Computed values

At the r2SCAN+D4 level, the (11-20) surface of NaBeSb (P63/mmc) (8.3 Å film) (remark: doubtful: it includes the strain energy of another functional's geometry) shows a surface energy per unit area of 0.80 J/m².

At the MVS level, Y2ZrInC (P4/mmm) shows a density of electronic states g(E) within roughly 0.4 eV on either side of the Fermi level of 0.401 states/eV per atom.